With harmonic transition-state theory on RPBE//rev-vdW-DF2, we obtain for the decomposition of surface-bound SiHCl3 to surface-bound SiHCl2 and chlorine adatom on Cu(111) (remark: the reactant is unbound in this method, so this means little) a log10 of the forward rate constant in s⁻¹ (200 °C) of 0.4, a log10 of the forward rate constant in s⁻¹ (300 °C) of 2.6 and a log10 of the forward rate constant in s⁻¹ (400 °C) of 4.1. With transition-state theory on r²SCAN+rVV10, we obtain for the reaction Si2Cl6 → Si(SiCl3)Cl2* + Cl* at a full inhibitor layer of butanethiol (bound by BuSH → C4H9* + S* + ½ H2; 2.7 per nm²) on W(110) (clean surface) (at a gas pressure of 10 Pa, in a 1.48 nm² simulation cell) (remark: not checked against measurements; from a constrained structure, not a true saddle; the product can fall back, so it assumes a further step that takes 1 s; the true top may be higher; with estimated vibrations) a log10 of the net rate per site in s⁻¹, ignoring competing reactions (250 °C) of -14.4, a log10 of the net rate per site in s⁻¹, ignoring competing reactions (400 °C) of -14.4 and a log10 of the net rate per site in s⁻¹, ignoring competing reactions (550 °C) of -14.4. With PBE0-D3(BJ)//ωB97X-D3(BJ), we obtain for the gas-phase dissociation Cu(OH)(Me-amd) → Cu(Me-amd) + OH (Me-amd: N,N'-dimethylacetamidinato) (remark: not checked against measurements) a bond dissociation energy at 0 K of 3.27 eV. Calculations on hexagonal palladium silicide [P-62m] (at stoichiometry) with RPBE + transition-state theory with r²SCAN vibrations (remark: the same calculation in r2SCAN missed its lab check on diffusion in compounds; the vibrations may not be converged with the k-points; the crystal distorts easily, so it may depend on the cell; may be far off, as the crystal is nearly unstable; a lower path may exist) yield a log10 of the net-transport (not tracer) diffusivity of Pd in cm²/s at 100 °C (in the basal plane) of -16.9, a log10 of the net-transport (not tracer) diffusivity of Pd in cm²/s at 300 °C (in the basal plane) of -13.1 and a log10 of the net-transport (not tracer) diffusivity of Pd in cm²/s at 400 °C (in the basal plane) of -12.0.